- Ti3Ni4 [No. 148], Zr on the Ti site (Zr_Ti), site fraction 1/12: HSE06 density of states within about 0.4 eV of the Fermi energy 0.486 states/eV per atom
- Mg2In3 [No. 166], neutral In monovacancy (V_In) (next to 9 In and 3 Mg), supercell of 35 atoms: r²SCAN density of states within about 0.4 eV of the Fermi energy 0.331 states/eV per atom
- L10 PdCd, neutral Cd monovacancy (V_Cd), supercell of 32 atoms: HSE06 density of states within about 0.4 eV of the Fermi energy 0.204 states/eV per atom
- aluminium diboride [No. 191], O on the B site (O_B), x_O = 6.25%: vdW-DF2 density of states within about 0.4 eV of the Fermi energy 0.138 states/eV per atom
- RuSn8 [No. 189]: PBEsol density of states within about 0.4 eV of the Fermi energy 0.552 states/eV per atom
- CoPt3Ni2Al6 [No. 12]: r²SCAN (remark: not the ground state) density of states within about 0.4 eV of the Fermi energy 0.338 states/eV per atom, spin polarization near the Fermi level -7.10 %, largest local spin magnetic moment μ_spin 1.461 μB
- Cr23C6 [Fm-3m], Re substituting for Cr (12-fold site), 1 in 23: LDA density of states within about 0.4 eV of the Fermi energy 0.820 states/eV per atom
- Ba2SrAg [R3m]: HSEsol density of states within about 0.4 eV of the Fermi energy 1.029 states/eV per atom